Calculated properties

DFT (PBEsol) predicts that a thin (100)-oriented layer of Al$_2$GaTi$_3$ (thickness ≈ 8 Å, indexed as {112} in the underlying tetragonal cell, Sn substituted for the outermost Al) has a work function Φ of 4.1 eV.